First-principles data

With PET-OMAD-S (machine-learned potential), we obtain for In$_{3}$AgLa$_{2}$ (No. 156) a lowest zone-centre optic mode frequency (negative when imaginary) of 75.68 cm^-1.
Calculations on IrGe (No. 129) with DFT-PBEsol yield a lowest zone-centre optic mode frequency (negative when imaginary) of 64.78 cm^-1.
With PET-MAD-S 1.6 (machine-learned potential), we obtain for chalcopyrite zinc tin nitride (No. 122) a lowest zone-centre optic mode frequency (negative when imaginary) of 145.9 cm^-1.
With BEEF-vdW, we obtain for VNO$_{5}$ (No. 129) a lowest zone-centre optic mode frequency (negative when imaginary) of -128.5 cm^-1.
Calculations on BaPdGeSi2 (I4mm) with SevenNet-l3i5 (machine-learned potential) yield a lowest zone-centre optic mode frequency (negative when imaginary) of 76.26 cm^-1.
Calculations on HgCdSn2Se4 (C2/m) with DFT-PBEsol (remark: doubtful: this method may have relaxed the cell to another structure than the given one) yield a lowest zone-centre optic mode frequency (negative when imaginary) of 44.37 cm^-1.
Calculations on CuCo$_{3}$NbTa (No. 160) (+3% biaxial strain in the (0001) plane) with SG4 yield a lowest zone-centre optic mode frequency (negative when imaginary) of -78.16 cm^-1.
Calculations on GeV$_{2}$C$_{2}$Sn (No. 156) with DFT (r2SCAN) yield a lowest zone-centre optic mode frequency (negative when imaginary) of 25.62 cm^-1.
Calculations on orthorhombic AgCNS with DFT-PBEsol yield a lowest zone-centre optic mode frequency (negative when imaginary) of 18.13 cm^-1, an average electronic part of the relative permittivity of 4.105 and a mean long-wavelength refractive index of 2.026.
Calculations on FrBr$_{2}$ (No. 12) with hybrid DFT (HSE06) yield a lowest zone-centre optic mode frequency (negative when imaginary) of 13.57 cm^-1.
Calculations on Cu$_{2}$CaGeS$_{4}$ (No. 23) with DFT-PBEsol yield a lowest zone-centre optic mode frequency (negative when imaginary) of 54.93 cm^-1.
With DFT (r2SCAN), we obtain for lithium tetrathioantimonate (Li$_{3}$SbS$_{4}$) (No. 215) (+1% biaxial strain in the (001) plane, other dimensions held) a lowest zone-centre optic mode frequency (negative when imaginary) of 126.0 cm^-1, an average electronic part of the relative permittivity of 4.114 and a mean long-wavelength refractive index of 2.028.
With optB88-vdW, we obtain for Pb$_{4}$SeS$_{2}$Te (No. 47) a lowest zone-centre optic mode frequency (negative when imaginary) of -63.71 cm^-1.
With DFT-PBEsol, we obtain for InPd$_{9}$Sb$_{2}$ (No. 164) (+4.5% shear strain between [0001] and [1-100]) a lowest zone-centre optic mode frequency (negative when imaginary) of 26.66 cm^-1.
Calculations on WZn$_{2}$CuAs$_{4}$ (No. 121) with MACE-MPA-0 (machine-learned potential) yield a lowest zone-centre optic mode frequency (negative when imaginary) of 43.94 cm^-1.
Calculations on NbMoSi4C6 (P3m1) with MACE-MPA-0 (machine-learned potential) yield a lowest zone-centre optic mode frequency (negative when imaginary) of 71.88 cm^-1.
With DFT (r2SCAN), we obtain for ZnHg$_{2}$MgTe$_{4}$ (No. 115) a lowest zone-centre optic mode frequency (negative when imaginary) of 23.05 cm^-1.
With MACE-MPA-0 (machine-learned potential), we obtain for ZnMg$_{3}$Cd$_{2}$O$_{6}$ (No. 1) a lowest zone-centre optic mode frequency (negative when imaginary) of 72.17 cm^-1.
Calculations on WCd$_{2}$MgO$_{6}$ (No. 146) with DFT (r2SCAN) yield a lowest zone-centre optic mode frequency (negative when imaginary) of 43.96 cm^-1, an average electronic part of the relative permittivity of 4.904, a mean long-wavelength refractive index of 2.215 and an extraordinary minus ordinary refractive index of -0.038.
With PET-MAD-S 1.6 (machine-learned potential), we obtain for Al$_{4}$In$_{2}$N$_{3}$As$_{3}$ (No. 156) a lowest zone-centre optic mode frequency (negative when imaginary) of 37.22 cm^-1.
With MACE-MPA-0 (machine-learned potential), we obtain for Al$_{2}$In$_{2}$PSb$_{3}$ (No. 160) a lowest zone-centre optic mode frequency (negative when imaginary) of 32.16 cm^-1.
With hybrid DFT (HSE06), we obtain for Zn$_{3}$MgHg$_{2}$S$_{6}$ (No. 8) (+2.25% shear strain between [001] and [010]) a lowest zone-centre optic mode frequency (negative when imaginary) of 26.17 cm^-1.
Calculations on 1T-PdSe2 (P-3m1) (at 15 GPa) with DFT (r2SCAN) yield a lowest zone-centre optic mode frequency (negative when imaginary) of 112.2 cm^-1.
With DFT-PBEsol, we obtain for GaRhLa (No. 12) a lowest zone-centre optic mode frequency (negative when imaginary) of 52.53 cm^-1.
With DFT-PBEsol, we obtain for Al4As3Sb (R3m) a lowest zone-centre optic mode frequency (negative when imaginary) of 46.29 cm^-1.
With hybrid DFT (HSE06), we obtain for Ti$_{6}$N (No. 162) (+1% biaxial strain in the (0001) plane) a lowest zone-centre optic mode frequency (negative when imaginary) of 178.5 cm^-1.
With r2SCAN+D3(BJ), we obtain for Zr$_{2}$TaS$_{6}$ (No. 164) a lowest zone-centre optic mode frequency (negative when imaginary) of 23.96 cm^-1.
With DFT-PBEsol, we obtain for NaLi2SeCl (No. 107) a lowest zone-centre optic mode frequency (negative when imaginary) of 100.3 cm^-1, an average electronic part of the relative permittivity of 3.257, a mean long-wavelength refractive index of 1.805 and an extraordinary minus ordinary refractive index of -0.135.
Calculations on Al$_{2}$In$_{2}$PAs$_{3}$ (No. 115) (+2% biaxial strain in the (110) plane) with HSE12 yield a lowest zone-centre optic mode frequency (negative when imaginary) of 62.16 cm^-1.
With N12, we obtain for GaTlCu$_{2}$Se$_{4}$ (No. 121) a lowest zone-centre optic mode frequency (negative when imaginary) of 50.54 cm^-1.
Calculations on AlAgCu2 (P4mm) with MACE-MPA-0 (machine-learned potential) yield a lowest zone-centre optic mode frequency (negative when imaginary) of 103.5 cm^-1.
With PET-OMat-S (machine-learned potential), we obtain for HfNbTa$_{2}$N$_{4}$ (No. 25) a lowest zone-centre optic mode frequency (negative when imaginary) of 136.8 cm^-1.